Computed values

Experiment gives Cu2Al (γ) a formation enthalpy of -68.9 kJ/mol. With SevenNet-l3i5 (machine-learned potential), we obtain for Cu2Al (P-3m1, No. 164) an E_f of -0.21 eV atom⁻¹.

Calculations on NbPtAl2 (Cmmm, No. 65) with HISS yield a mean density of states in a window of roughly ±0.4 eV centred on EF of 0.332 states/eV per atom.